DFT results

LDA on r2SCAN+rVV10 geometries gives cobalt substituting for zinc at the 180-degree domain wall on (21-30) in wurtzite ZnO (IDB* model, kink interval 2½ cells, step mechanism: kink motion, charge: 0, wall area per defect: 89 Å²) (remark: not checked against measurements; one structure has almost no gap) a defect binding energy at the domain wall, where positive values favor binding of 0.036 eV and a magnitude of ΔE between the domains on either side of the wall of 0.000 eV.

DFT (PBEsol) gives nitrogen in an interstitial position in carbon (C) (space group Fd-3m) (in the q = -1 charge state) (remark: from a small supercell, whose images affect the defect strongly) a distance between N and its nearest C neighbour of 1.27 Å, a N–C stretching force constant for the nearest C atom of 63.8 eV/Å², a distance from N to each of its 2nd to 3rd closest C neighbors of 1.37 Å and a k_stretch(N–C) for the 2nd–3rd closest C atoms to N of 31.5 eV/Å².

CCSD(T)//PBE0-D3(BJ) gives the gas-phase reaction Al(CH3)BrCl → AlBr + CH3Cl (remark: not checked against measurements) a 298 K enthalpy of reaction of 290.3 kJ/mol.

rev-vdW-DF2//r2SCAN+rVV10 predicts that the etch step *MoCl + *Cl → MoCl2(g) (the Mo is an adatom, and takes Cl from the terrace) on Mo(110) with 3.6 Cl per nm² on its terrace (1.12 nm² cell) (remark: not checked against measurements; a lower path may exist) has an activation energy E_a of 0.85 eV and an E_a,rev (from the adsorbed products) of 0.72 eV.